| crystal | symmetry | case | theory | remark | result |
|---|---|---|---|---|---|
| TaMo₂C | P6₃/mmc | - | GGA-PBEsol | without LO-TO splitting | top zone-centre optical mode 677 cm^-1 |
| CoPt₃Ni₃ | R3m | - | PET-OMat-S (machine-learned potential) | - | K0 214 GPa |
| B2PSb | R3m | (11-20) surface, 3.5 Å film | GGA-PBEsol | - | E_vac − E_VBM 5.37 eV |
| La₂Rh₃AuSb₄ | C222 | - | r²SCAN | - | cell parameter a 6.545 angstrom; b 6.571 angstrom; c-axis length 10.43 angstrom |
| VPd₃ | Pm3̄m | Pt dopant on a Pd site, 1 out of 24 | r²SCAN | doubtful: the cells may be in different spin or electronic states, so their differences needn't come from the stated change | electronic density of states near the Fermi level (within about 0.4 eV) 0.945 states/eV per atom; spin polarization around the Fermi energy 53.47 %; max. atomic spin moment ms 1.702 μB |
| AlB2-type niobium diboride | - | Ga dopant on a Nb site, Ga doping level: 4.17% | r2SCAN+D3(BJ) | - | electronic density of states near the Fermi level (within about 0.4 eV) 0.320 states/eV per atom |
| CaRhSb₂(100) slab | P4/nmm | film thickness 8.6 Å | BLYP | - | γ_surf 0.34 J m-2 |
| Hf₂MoSi₂ | P4/mbm | - | GGA-PBEsol | without LO-TO splitting | top zone-centre optical mode 468 cm^-1 |
| HfVS₂Se₂ | - | free-standing 2D crystal | HSE03 | doubtful: this k-mesh is coarse for a metal | WF 6.24 eV |
| Ca₃CoIn₃Sn₂ | P6̄2m | Cd dopant on a Sn site, 1 out of 6 | r2SCAN+SOC | - | electronic density of states near the Fermi level (within about 0.4 eV) 0.548 states/eV per atom |
| Rb₂GeClBr₃(100) slab | Immm | film thickness 5.2 Å | PBEsol+D3(BJ) | - | E_vac − E_VBM 4.78 eV |
| Ag6InAl | R-3 | - | GGA-PBEsol | - | volume per atom 17.6 Å3/atom |
| GaAl₅As₆ | P4̄m2 | - | mTASK | - | onset of the high-absorption region (α ≥ 10/μm) 3.868 eV; reflectivity at 589 nm 21.32 %; index of refraction n for 589 nm light 2.716; imaginary refractive index (589 nm) 0.000; index of refraction n for 193 nm light 2.082; imaginary refractive index (193 nm) 2.902 |
| SnTiO₃ | P1̄ | vanadium dopant on a Ti site, 1 out of 6 | rVV10 | doubtful: it relaxed to a cell whose proportions differ from the given one's by over 8% | net spin magnetization integrated over the cell 1 μB; max. atomic spin moment ms 0.750 μB |
| Ti4VN4 | I4/m | - | r²SCAN | - | heat of formation -1.72 eV/atom |
| Ca₃Ag₂Zn | P4/mmm | - | TASK | - | electronic density of states near the Fermi level (within about 0.2 eV) 0.671 states/eV per atom |
| Sc₄C₂F | R3̄m | - | SevenNet-l3i5 (machine-learned potential) | without LO-TO splitting | top zone-centre optical mode 489 cm^-1 |
| Pb₄SnSSe₄ | I4/m | - | LDA | doubtful: it includes the strain energy of another functional's geometry | heat of formation -0.50 eV/atom |
| Ta₃Pt₄ | - | (110)-oriented slab, ≈7 Å thick, Ta → Mo substitution at the outermost Ta sites | EV93 | - | electronic density of states near the Fermi level (within about 0.2 eV) 0.910 states/eV per atom; spin polarization around the Fermi energy 3.83 %; max. atomic spin moment ms 1.005 μB |
| Zr₅TaC₂N₄ | P6̄m2 | neutral vacant Ta site, 48-site supercell | r²SCAN | - | average outward relaxation of the first-neighbor shell around the defect 0.148 angstrom; largest displacement of a host atom 0.155 angstrom |
| ordered Rb₀.₅Li₀.₅Cl | P4/nmm | - | PET-OMat-S (machine-learned potential) | doubtful: the cell is unstable against strain in DFT | c11 22.25 GPa; c12 30.79 GPa; c13 5.45 GPa; c33 33.37 GPa; c44 5.60 GPa |
| Mg4RhCu | I422 | (100) surface, 9.5 Å film | r²SCAN | - | mean nearest-neighbour distance 2.616 angstrom; slab thickness between the outermost nuclei 8.292 angstrom; smallest interatomic separation 2.584 angstrom |
| gold (Au) | Fm3̄m | Zr substitutional, 1 out of 27 | HSE | - | electronic density of states near the Fermi level (within about 0.4 eV) 0.316 states/eV per atom |
| NaTl₂AlF₆ | Fm3̄m | neutral antisite Tl on the Al sublattice, 40-atom cell, chemical potentials of the pure elements | HSE | - | energy of formation 8.09 eV |
| HfNb₅C₄ | P1̄ | neutral vacant C site (next to 2 Hf and 4 Nb), 30-site supercell | HSE | - | electronic density of states near the Fermi level (within about 0.4 eV) 0.369 states/eV per atom |
| TiMo₃S₂Se₆ | P3m1 | Cr dopant on a Mo site (site 2 of 3), 1 out of 12 | GFN1-xTB (tight binding) | doubtful: it relaxed to a cell whose proportions differ from the given one's by over 8% | electronic density of states near the Fermi level (within about 0.4 eV) 0.343 states/eV per atom |
| Sr₃Mg₂Au₃Sn(010) slab | Amm2 | film thickness 20.2 Å | HSE12s | - | electronic density of states near the Fermi level (within about 0.2 eV) 0.536 states/eV per atom |
| Ti2FePt | P4/mmm | - | r²SCAN | - | heat of formation -0.54 eV/atom |
| Ga₃AlNP₃ | P3m1 | Zn dopant on a Ga site (next to 1 N), 1 out of 12 | SCAN | doubtful: the moment doesn't fit the electron count, so bands are partly filled on this k-mesh | net spin magnetization integrated over the cell 0.562 μB; max. atomic spin moment ms 0.074 μB |
| Ba2Pt6SiAs | R-3m | (11-20) surface, 13.4 Å film | r²SCAN | - | WF 4.22 eV |
| Ga2Al3P5 | R3m | (11-20) surface, 5.8 Å film | HSE | - | γ_surf 1.00 J m-2 |
| K2SrBe2F8 | R-3m | Ga substituting for Be, 1 in 8 | GGA-PBEsol | - | net spin magnetization integrated over the cell 1 μB |